HfPd6Ge in #65 by r2SCAN → nearest neighbours (Pd–Ge) 2.61 Å, nearest neighbours (Hf–Pd) 2.71 Å, nearest neighbours (Pd–Pd) 2.76 Å
ScCrRh4Al2 in #123 by r2SCAN → nearest neighbours (Cr–Rh) 2.61 Å, nearest neighbours (Rh–Al) 2.61 Å, nearest neighbours (Sc–Rh) 2.67 Å
Mg5Au4Bi in #123 by r2SCAN → nearest neighbours (Mg–Au) 2.81 Å, nearest neighbours (Bi–Bi) 3.32 Å
Rb6O(AsO4)Cl in #216 by r²SCAN+rVV10 → nearest neighbours (As–O) 1.70 Å, nearest neighbours (Rb–O) 2.66 Å, nearest neighbours (Rb–Cl) 3.91 Å
Sc2CoInC in #123 by r2SCAN → nearest neighbours (Co–C) 1.92 Å, nearest neighbours (Sc–C) 2.29 Å, nearest neighbours (Sc–In) 2.99 Å
anti-Th3P4-type Pr4Bi3 by r²SCAN+rVV10 → nearest neighbours (Pr–Bi) 3.24 Å
UCoGe in #194 by r2SCAN → nearest neighbours (Co–Ge) 2.44 Å, nearest neighbours (U–Co) 3.00 Å
GdFePoO6 in #163 by r²SCAN+U → nearest neighbours (Fe–O) 2.03 Å, nearest neighbours (Po–O) 2.04 Å, nearest neighbours (Gd–O) 2.35 Å
Rb2IrCl4F2 in C2/m by r²SCAN+rVV10 → nearest neighbours (Ir–F) 1.94 Å, nearest neighbours (Ir–Cl) 2.33 Å, nearest neighbours (Rb–F) 2.87 Å
Sr3Fe2TcO9 in #12 by r²SCAN+U → nearest neighbours (Tc–O) 1.89 Å, nearest neighbours (Fe–O) 1.90 Å, nearest neighbours (Sr–O) 2.55 Å
Cs2LiSbBr6 in #225 by r²SCAN+rVV10 → nearest neighbours (Li–Br) 2.71 Å, nearest neighbours (Sb–Br) 2.79 Å, nearest neighbours (Cs–Br) 3.88 Å
Mg6CdIn in #187 by r2SCAN → nearest neighbours (Mg–Cd) 3.11 Å, nearest neighbours (Mg–In) 3.13 Å